DFT results

According to HISS, F_O in a-InGaZnO₄ (cooling rate 270 K/ps) (where the host O had bonds of 1.84, 2.05, 2.14 and 2.18 Å to Ga, Zn, In and Zn, respectively) (remark: a learned potential made the glass; not checked against measurements; one site in one model) has a ΔE_rxn of O vacancy filling (½F₂ reference, charge 0 → +1, EF = EC, negative when favored) of -4.46 eV and a ΔE_rxn of O vacancy filling (½F₂ reference, charge +2 → +1, EF = EC, negative when favored) of -6.18 eV.
At the HISS level, F on O's site in amorphous In-Zn oxide (In:Zn = 1:5) (at an O site originally bonded to Zn at 2.00 Å, Zn at 2.11 Å, In at 2.15 Å, In at 2.21 Å) (remark: a learned potential made the glass; not checked against measurements; one site in one model) shows a ΔE_rxn of O vacancy filling (½F₂ reference, charge 0 → +1, EF = EC, negative when favored) of -4.64 eV and a ΔE_rxn of O vacancy filling (½F₂ reference, charge +2 → +1, EF = EC, negative when favored) of -4.99 eV.
At the r2SCAN level, substitutional F at the O site in a-InGaZnO with In:Ga:Zn = 4:1:1 (at the oxygen site with four indium nearest neighbours at 2.05, 2.18, 2.26 and 2.46 Å prior to defect formation) (remark: a learned potential made the glass; not checked against measurements; one site in one model) shows a ΔE_rxn of O vacancy filling (½F₂ reference, charge 0 → +1, EF = EC, negative when favored) of -5.38 eV and a ΔE_rxn of O vacancy filling (½F₂ reference, charge +2 → +1, EF = EC, negative when favored) of -3.87 eV.
At the DD-PBE0 level, substitutional F at the O site in a-InGaZnO with In:Ga:Zn = 3:2:1 (O site, d(O–Ga) = 1.98, 2.11 Å and d(O–In) = 2.12, 2.19 Å in the pristine structure) (remark: a learned potential made the glass; not checked against measurements; one site in one model) shows a ΔE_rxn of O vacancy filling (½F₂ reference, charge 0 → +1, EF = EC, negative when favored) of -3.95 eV and a ΔE_rxn of O vacancy filling (½F₂ reference, charge +2 → +1, EF = EC, negative when favored) of -4.78 eV.
According to DD-PBE0, nitrogen substituting for oxygen in amorphous indium gallium oxide with In:Ga = 3:1 (at an O site with original In–O bond lengths of 2.06, 2.07 and 2.10 Å) (remark: a learned potential made the glass; not checked against measurements, and a related check on crystals missed; one site in one model) has a ΔE_rxn of O vacancy filling (½N₂ reference, charge 0 → -1, EF = EC, negative when favored) of 1.38 eV and a ΔE_rxn of O vacancy filling (½N₂ reference, charge +2 → -1, EF = EC, negative when favored) of 1.40 eV.
According to r2SCAN, substitutional F at the O site in a-InGaZnO with In:Ga:Zn = 1:1:4 (on a fourfold-coordinated O site with Zn (1.87, 1.92, 1.93 Å) and In (2.24 Å) neighbors in the pristine host) (remark: a learned potential made the glass; not checked against measurements; one site in one model) has a ΔE_rxn of O vacancy filling (½F₂ reference, charge 0 → +1, EF = EC, negative when favored) of -4.05 eV and a ΔE_rxn of O vacancy filling (½F₂ reference, charge +2 → +1, EF = EC, negative when favored) of -4.50 eV.
According to HSE06 (relaxed in HSE06), nitrogen substituting for oxygen in amorphous indium gallium oxide with In:Ga = 1:2 (O site, d(O–Ga) = 1.89, 2.10 Å and d(O–In) = 2.21, 2.24 Å in the pristine structure) (remark: a learned potential made the glass; not checked against measurements, and a related check on crystals missed; one site in one model) has a ΔE_rxn of O vacancy filling (½N₂ reference, charge 0 → -1, EF = EC, negative when favored) of -0.23 eV and a ΔE_rxn of O vacancy filling (½N₂ reference, charge +2 → -1, EF = EC, negative when favored) of 0.06 eV.
At the r2SCAN level, chlorine substituting for oxygen in amorphous indium gallium oxide with In:Ga = 1:1 (O site originally coordinated by two Ga at 1.84 and 1.84 Å and one In at 2.18 Å) (remark: a learned potential made the glass; not checked against measurements; one site in one model) shows a ΔE_rxn of O vacancy filling (½Cl₂ reference, charge 0 → +1, EF = EC, negative when favored) of -2.14 eV and a ΔE_rxn of O vacancy filling (½Cl₂ reference, charge +2 → +1, EF = EC, negative when favored) of -1.64 eV.
According to r2SCAN, substitutional F at the O site in a-InGaZnO with In:Ga:Zn = 3:1:2 (oxygen site, original nearest neighbors: Ga 1.80 Å, In 2.07 Å, In 2.24 Å) (remark: a learned potential made the glass; not checked against measurements; one site in one model) has a ΔE_rxn of O vacancy filling (½F₂ reference, charge 0 → +1, EF = EC, negative when favored) of -4.76 eV and a ΔE_rxn of O vacancy filling (½F₂ reference, charge +2 → +1, EF = EC, negative when favored) of -4.13 eV.
According to HSE06, nitrogen substituting for oxygen in amorphous gallium zinc oxide with Ga:Zn = 2:1 (at an O site with original Ga–O bond lengths of 1.86, 1.92 and 2.02 Å) (remark: a learned potential made the glass; not checked against measurements, and a related check on crystals missed; one site in one model) has a ΔE_rxn of O vacancy filling (½N₂ reference, charge 0 → -1, EF = EC, negative when favored) of -0.92 eV and a ΔE_rxn of O vacancy filling (½N₂ reference, charge +2 → -1, EF = EC, negative when favored) of -1.31 eV.
At the HSE06 level, chlorine substituting for oxygen in amorphous indium gallium oxide with In:Ga = 1:5 (at an O site with original Ga–O bond lengths of 1.87, 1.91 and 1.92 Å) (remark: a learned potential made the glass; not checked against measurements; one site in one model) shows a ΔE_rxn of O vacancy filling (½Cl₂ reference, charge 0 → +1, EF = EC, negative when favored) of -1.44 eV and a ΔE_rxn of O vacancy filling (½Cl₂ reference, charge +2 → +1, EF = EC, negative when favored) of -1.14 eV.
According to r2SCAN, chlorine substituting for oxygen in amorphous indium zinc oxide with In:Zn = 1:1 (O site coordinated by two Zn (1.96, 2.22 Å) and two In (2.09, 2.14 Å) in the pristine host) (remark: a learned potential made the glass; not checked against measurements; one site in one model) has a ΔE_rxn of O vacancy filling (½Cl₂ reference, charge 0 → +1, EF = EC, negative when favored) of -2.85 eV and a ΔE_rxn of O vacancy filling (½Cl₂ reference, charge +2 → +1, EF = EC, negative when favored) of -1.64 eV.
At the HSE06 (relaxed in HSE06) level, nitrogen substituting for oxygen in amorphous indium gallium oxide with In:Ga = 2:1 (O site originally coordinated by two Ga at 1.92 and 1.94 Å and one In at 2.06 Å) (remark: a learned potential made the glass; not checked against measurements, and a related check on crystals missed; one site in one model; the glass itself moved as HSE06 relaxed it) shows a ΔE_rxn of O vacancy filling (½N₂ reference, charge 0 → -1, EF = EC, negative when favored) of 1.26 eV and a ΔE_rxn of O vacancy filling (½N₂ reference, charge +2 → -1, EF = EC, negative when favored) of 2.15 eV.
At the HISS level, nitrogen substituting for oxygen in amorphous gallium zinc oxide with Ga:Zn = 5:1 (at an O site with original Ga–O bond lengths of 1.79, 1.88 and 1.91 Å) (remark: a learned potential made the glass; not checked against measurements, and a related check on crystals missed; one site in one model) shows a ΔE_rxn of O vacancy filling (½N₂ reference, charge 0 → -1, EF = EC, negative when favored) of -0.90 eV.
According to DD-PBE0, N on O's site in amorphous In-Ga-Zn oxide (In:Ga:Zn = 2:1:3) (at an O site originally bonded to Zn at 1.89 Å, In at 2.05 Å, In at 2.12 Å) (remark: a learned potential made the glass; not checked against measurements, and a related check on crystals missed; one site in one model) has a ΔE_rxn of O vacancy filling (½N₂ reference, charge 0 → -1, EF = EC, negative when favored) of 1.13 eV and a ΔE_rxn of O vacancy filling (½N₂ reference, charge +2 → -1, EF = EC, negative when favored) of 0.81 eV.
At the HSE06 (relaxed in HSE06) level, substitutional N at the O site in a-InGaZnO with In:Ga:Zn = 4:2:3 (O site originally coordinated by Zn (1.94 Å) and three In (2.12, 2.24 and 2.28 Å)) (remark: a learned potential made the glass; not checked against measurements, and a related check on crystals missed; one site in one model) shows a ΔE_rxn of O vacancy filling (½N₂ reference, charge 0 → -1, EF = EC, negative when favored) of 0.44 eV and a ΔE_rxn of O vacancy filling (½N₂ reference, charge +2 → -1, EF = EC, negative when favored) of 0.35 eV.